First-principles data

Calculations on B<sub>2</sub>Fe in Pnma, orthorhombic (element: Fe) with r²SCAN yield a range of ⁵⁷Fe Mössbauer isomer shifts across sites of 0.00 mm/s and a ⁵⁷Fe quadrupole splitting of 0.29 mm/s.